Calculated properties

r2SCAN gives InAl2PAs2 [P3m1] (uniaxial strain ∥ [0001]: +2%) a mean ε_trans of -0.405 %.